We ran r2SCAN on HfTiRh (P4/mmm) and found that its calculated band gap with spin-orbit coupling is 0.00 eV.
When Zr5Sb3 (Pnma) is calculated with r2SCAN, the elastic constant (C11) is 182 GPa, the elastic constant (C12) is 90.1 GPa, the elastic constant (C13) is 66.9 GPa, the elastic constant (C22) is 172 GPa, the elastic constant (C23) is 94.2 GPa and the elastic constant (C33) is 170 GPa.